First-principles data

Au2SnSe3 in Cc by r2SCAN+rVV10 -> E_f -0.15 eV atom⁻¹
Sr6GeO8 in Fm-3m by DFT-r2SCAN -> E_f -2.73 eV atom⁻¹